Simulation summary

## KHg$_{2}$TiF$_{6}$ in P$\bar{1}$, No. 2
r²SCAN+U results
net magnetic moment: 0.0 μB per atom

## orthorhombic SiCH₅Cl in Cmc2₁, No. 36
r²SCAN+D4 results
net magnetic moment: 0.0 μB per atom

## VO(SO$_{4}$) in Cc, No. 9
r²SCAN+U results
net magnetic moment: 0.0 μB per atom

## C$_{2}$Cl$_{4}$F$_{2}$ in C2/m, No. 12
r²SCAN+rVV10 results
net magnetic moment: 0.0 μB per atom

## SrLaCuCoO$_{5}$ in Pmm2, No. 25
HSE06 hybrid DFT results
net magnetic moment: 0.0 μB per atom

## LiTlZn$_{2}$Te$_{4}$ in I$\bar{4}$2m, No. 121
r²SCAN+rVV10 results
net magnetic moment: 0.0 μB per atom

## Hg$_{2}$RhTaO$_{6}$ in C2, No. 5
r2SCAN meta-GGA results
net magnetic moment: 0.0 μB per atom

## SrYb2(PO4)2 in R-3m
r²SCAN+rVV10 results
net magnetic moment: 0.0 μB per atom

## ThCu$_{2}$As$_{2}$ in P$\bar{3}$m1, No. 164
r2SCAN meta-GGA results
net magnetic moment: 0.0 μB per atom

## CaLaCrO$_{4}$ in Aem2, No. 39
r2SCAN meta-GGA results
net magnetic moment: 0.0 μB per atom

## KLaHf$_{2}$S$_{6}$ in C2/m, No. 12
GGA-PBEsol results
net magnetic moment: 0.0 μB per atom

## CuBF$_{4}$ in Cmcm, No. 63
r2SCAN meta-GGA results
net magnetic moment: 0.0 μB per atom